- H₂/a-InGaZnO₄ with 6.9 surface OH groups per nm², non-dissociative adsorption, θ = 0.86 nm⁻²: r2SCAN+rVV10 (remark: one small patch, and a learned potential made the glass; the surface is metastable, as it has a lower form) deformation energy of the surface 0.00 eV, deformation energy of the adsorbate 0.00 eV, interaction energy of the deformed adsorbate and surface -0.14 eV, nonlocal dispersion term of the adsorption energy -0.07 eV, zero-point energy change on adsorption 0.07 eV, highest harmonic wavenumber of the adsorbate 4296 cm-1
- SiCl2 adsorbed on bare Ru(0001), coverage 0.99 per nm², intact: r2SCAN+rVV10 (remark: at best metastable, as a reacted form is lower in r2SCAN+rVV10) deformation energy of the surface 0.12 eV, deformation energy of the adsorbate 0.11 eV, interaction energy of the deformed adsorbate and surface -4.10 eV, nonlocal dispersion term of the adsorption energy -0.42 eV, zero-point energy change on adsorption 0.04 eV, highest harmonic wavenumber of the adsorbate 573 cm-1